Simulation summary

Within r²SCAN+rVV10, CsCu₂O₆RbSnTi (P2₁/m) is found to have a volume of 18.1 Å^3/atom. Al₁₀Fe₄Ni₅ (P4/m) was studied in r2SCAN, where its formation energy equals -0.46 eV/atom. The (311) surface of HfSn2 (Fddd) was studied in r2SCAN (remark: on (311), next to Hf and Sn), where its H₂ dissociated-state energy with the fragments next to each other (r2SCAN meta-GGA) equals -0.13 eV. Within r2SCAN, a Cu₂Ni₃Sc(221) slab (Cmmm) (non-spin-polarized) is found to have a work function φ of 4.22 eV.